At the PBEsol level, C diffusion in bulk bcc W (remark: the same calculation in r2SCAN missed its lab check) shows an activation energy including any defect formation of 1.56 eV.
At the PBEsol level, Au self-diffusion along the Σ7 (321)[-111] symmetric tilt grain boundary in fcc Au (remark: the same calculation in r2SCAN missed its lab check) shows an activation energy including any defect formation (along [-111]) of 0.63 eV and an activation energy including any defect formation (along [1-45]) of 0.81 eV.
At the r2SCAN level, O diffusion along the Σ5 (210)[001] symmetric tilt grain boundary in bcc Mo (remark: this method missed its lab check) shows an activation energy including any defect formation (along [001]) of 0.82 eV and an activation energy including any defect formation (along [1-20]) of 1.74 eV.
According to r2SCAN, grain boundary diffusion of C along the Σ3(111)[1-10] symmetric tilt boundary of fcc Rh (remark: this method missed its lab check) has an activation energy including any defect formation (along [1-10]) of 1.38 eV, an activation energy including any defect formation (along [11-2]) of 1.38 eV, an activation energy in the easiest direction minus the bulk's of -0.23 eV and an activation energy in the easiest direction minus the bulk's, plus the segregation energy of -0.23 eV.
According to PBEsol, diffusive transport of manganese in the bulk of copper (remark: the same calculation in r2SCAN missed its lab check) has an activation energy including any defect formation of 2.03 eV.
According to r2SCAN, hydrogen diffusion along the Σ5 (310)[001] symmetric tilt grain boundary in fcc silver (remark: this method missed its lab check) has an activation energy including any defect formation (along [001]) of 0.09 eV, an activation energy including any defect formation (along [1-30]) of 0.17 eV, an activation energy in the easiest direction minus the bulk's of -0.09 eV and an activation energy in the easiest direction minus the bulk's, plus the segregation energy of -0.30 eV.
At the PBEsol level, Cu diffusion along the [1-100] symmetric tilt boundary with a (11-21) boundary plane in hcp Ru (remark: the same calculation in r2SCAN missed its lab check) shows an activation energy including any defect formation (along [1-100]) of 3.43 eV, an activation energy including any defect formation (along [11-2-6]) of 3.43 eV, an activation energy in the easiest direction minus the bulk's of -1.59 eV and an activation energy in the easiest direction minus the bulk's, plus the segregation energy of -2.15 eV.
According to r2SCAN, grain boundary diffusion of O along the Σ3(111)[1-10] symmetric tilt boundary of fcc Al (remark: this method missed its lab check) has an activation energy including any defect formation (along [1-10]) of 0.97 eV, an activation energy including any defect formation (along [11-2]) of 0.97 eV, an activation energy in the easiest direction minus the bulk's of -0.26 eV and an activation energy in the easiest direction minus the bulk's, plus the segregation energy of -0.27 eV.